BaSr3Cu8O16 in Cmmm, temperature: 300, mass of: Ba, mass: 87.6 by Boltzmann equation in r2SCAN, with Ba's mass set to 87.6 → four-phonon contribution to the total scattering rate of heat-carrying phonons at room temperature with one element's mass modified (BTE, r2SCAN) 11 %, κ-weighted median phonon MFP at room temperature with mass substitution on one element (Boltzmann transport, r2SCAN meta-GGA) 15.6 nm